Calculated properties

Within r2SCAN, the (11-21) surface of Ni3Ga2As in P-6m2 (no spin) is found to have an E_vac − EF of 4.67 eV. Within r2SCAN, As4 Ba3 Ni3 in P2/m is found to have a formation energy from the elements of -0.79 eV atom⁻¹.